Simulation summary

| compound | space group | system | functional | remark | result |
|---|---|---|---|---|---|
| monoclinic BaMgB2O5 | C2 | biaxially strained by -1% in the (100) plane | hybrid DFT (HSE06) | - | longest Ba–X distance (X = first-shell neighbor) 3.044 Å; lattice strain perpendicular to the (100) planes 0.725 % |
| BaCaMgTe3 | Cmcm | -3% biaxial strain in the (100) plane | DFT (r2SCAN) | - | longest Ba–X distance (X = first-shell neighbor) 3.574 Å; lattice strain perpendicular to the (100) planes 1.942 % |
| monoclinic Ba2Ag5LaSe5S | Cm | biaxially strained by +1% in the (010) plane | DFT (r2SCAN) | - | longest Ba–X distance (X = first-shell neighbor) 3.395 Å; lattice strain perpendicular to the (010) planes -0.776 % |
| rhombohedral barium bismuth oxide | - | biaxially strained by +1.5% in the (11-20) plane | DFT (r2SCAN) | doubtful: the cells may differ in a second way, such as a distortion that only some of them made, so their differences needn't come from the stated change | longest Ba–X distance (X = first-shell neighbor) 2.820 Å; lattice strain perpendicular to the (11-20) planes -1.900 % |
| monoclinic Ba2MgIn3 | Cm | +1.5% (001) biaxial strain, out-of-plane dimension fixed | DFT (r2SCAN) | doubtful: two programs disagree under PBEsol | longest Ba–X distance (X = first-shell neighbor) 4.480 Å |
| monoclinic BaSiP2O8 | C2/m | [010] axis strained uniaxially by -1% | DFT (r2SCAN) | - | longest Ba–X distance (X = first-shell neighbor) 2.959 Å; avg. transverse strain εT 0.402 % |